MgCoIrSn in F-43m, +3% (110) biaxial strain, out-of-plane dimension fixed by vdW-DF-cx → mean density of states in a window of roughly ±0.2 eV centred on E_F 0.502 states/eV per atom, mean carrier speed at the Fermi energy 3.911 10⁵ m/s, spin polarization P close to the Fermi level 39.77 %, highest spin magnetic moment among all atomic sites 0.411 μ_B
YAgCuGa in F-43m by DFT (r2SCAN) → mean density of states in a window of roughly ±0.2 eV centred on E_F 0.308 states/eV per atom, mean carrier speed at the Fermi energy 7.590 10⁵ m/s, second-order elastic constant C11 112.9 GPa, second-order elastic constant C12 83.51 GPa, second-order elastic constant C44 -0.29 GPa
Nb3S5Se in P3m1 by r²SCAN+rVV10 → mean density of states in a window of roughly ±0.2 eV centred on E_F 0.915 states/eV per atom
Nb8Fe in Fmmm, at 4 GPa by vdW-DF2 → mean density of states in a window of roughly ±0.2 eV centred on E_F 0.964 states/eV per atom
1T-tantalum ditelluride in P-3m1 by r²SCAN+D3(BJ) → mean density of states in a window of roughly ±0.2 eV centred on E_F 0.573 states/eV per atom, mean carrier speed at the Fermi energy 5.216 10⁵ m/s
Ca6Pt2Au in P-31m, on the lattice of Sr6Pt2Au by DFT (PBEsol) → mean density of states in a window of roughly ±0.2 eV centred on E_F 0.620 states/eV per atom
BaPd2Sb2 in I4/mmm, +3.6% [100] uniaxial strain by HSEsol → mean density of states in a window of roughly ±0.2 eV centred on E_F 0.361 states/eV per atom
AuAgSn4 in I-4m2 by DFT (r2SCAN) → mean density of states in a window of roughly ±0.2 eV centred on E_F 0.449 states/eV per atom
Zr2HgAl in P4/mmm by SOGGA → mean density of states in a window of roughly ±0.2 eV centred on E_F 0.723 states/eV per atom, mean carrier speed at the Fermi energy 3.998 10⁵ m/s, modulus of rigidity (Hill average) 50.14 GPa, Young's modulus (Voigt–Reuss–Hill average) 131.5 GPa, second-order elastic constant C11 153.5 GPa, second-order elastic constant C12 93.56 GPa
BaSrNiSbO6 in F-43m, +2% (001) biaxial strain by SCAN → mean density of states in a window of roughly ±0.2 eV centred on E_F 0.172 states/eV per atom
Sr4PdCuZn2 in P-6m2 by HSE03 → mean density of states in a window of roughly ±0.2 eV centred on E_F 0.707 states/eV per atom
CrTiNbN3 in P3m1 by DFT (PBEsol) → mean density of states in a window of roughly ±0.2 eV centred on E_F 0.408 states/eV per atom, spin polarization P close to the Fermi level -6.64 %, highest spin magnetic moment among all atomic sites 1.952 μ_B